First-principles data

HgZn₄BeTe₆ (space group C222)
functional: r2SCAN+rVV10
net magnetization: 0.00 μ_B/atom

CuGeAsTe (space group R3m)
functional: r2SCAN+rVV10
shear modulus: 21 GPa
Young's modulus E: 57 GPa

MoSn₁₆Ge₁₅Si₃₁As (space group P1)
functional: HSE06
computed bandgap energy: 0.80 eV

Na5Au3Hf4O12 (space group P-62m)
functional: r2SCAN
bulk modulus B: 86 GPa

Ba₂BiRhO₅ (space group Cmcm)
functional: HSE06
computed minimum vertical gap between the valence and conduction bands: 1.03 eV
computed E_gap with SO coupling: 0.98 eV

V₈Ge₅C₄ (space group P-6m2), (0001) surface plane
functional: the study of adsorption in HSE06+D4 (starting from r2SCAN's structures)
CO adsorption energy (HSE06+D4): -0.71 eV

Pa₃AsN₄ (space group R-3m)
functional: r2SCAN
net magnetization: 0.00 μ_B/atom

YInN2 (space group P3m1), neutral In vacancy
functional: r2SCAN
total magnetic moment change ΔM upon vacancy formation: 0.00 μB

KNa₂In(PO₄)₂ (space group P-3)
functional: r2SCAN+rVV10
heat of formation: -2.42 eV/atom

Ga₄Sb₂O₉ (space group Pbam)
functional: r2SCAN
bulk modulus B: 108 GPa

MnGa₁₄SiAs₁₆ (space group Cm), (010) surface plane
functional: r2SCAN
surface energy: 0.69 J/m^2

V6TcRu (space group I4/mmm), (112) surface
functional: r2SCAN
surface energy: 3.26 J/m^2

GdGe39SbTe8Se31 (space group P1)
functional: r2SCAN
volume: 25.8 Å3/atom

WSi₂N₄ (space group P6₃/mmc), C incorporated on the N sublattice
functional: the study of a defect (r2SCAN+rVV10, against HSE06's band edges)
mid-gap defect formation energy in the most favourable chemical-potential limit: 1.33 eV

CsAlWSi₂N₅ (space group P1)
functional: r2SCAN+rVV10
shear modulus: 22 GPa
Young's modulus E: 54 GPa

NaSiO(OH)3 (space group R-3)
functional: HSE06
computed bandgap energy: 7.11 eV

CsIrAs₂Se₆ (space group C2/m), (010) surface plane, against: InP
functional: r2SCAN+rVV10
ionization potential (semilocal DFT): 5.24 eV
electron affinity at the semilocal level: 4.72 eV

MgMn2O4 (space group I41/amd), (001) surface
functional: r2SCAN
surface energy: 0.81 J/m^2

LiSrBiMoO₆ (space group P2₁/m)
functional: r2SCAN
heat of formation: -2.26 eV/atom

Ti₂TcAl (space group Cmcm), (221) surface plane
functional: r2SCAN
surface energy: 2.38 J/m^2

Ag5Al25Se2S38 (space group C2), interstitial H
functional: r2SCAN, against HSE06's band edges
donor depth below E_c: 0.95 eV
acceptor level position above E_v: 1.20 eV
deepest defect level measured from the nearest band edge: 0.95 eV
formation energy of H_i⁺ at the VBM: 0.81 eV

AcTaO₄ (space group C2/c), (010) surface plane
functional: r2SCAN+rVV10
ionization energy: 6.67 eV

CsTaAs₂ (space group C2/c)
functional: r2SCAN+rVV10
heat of formation: -0.39 eV/atom

body-centered cubic Pt
functional: r2SCAN
net magnetization: 0.00 μ_B/atom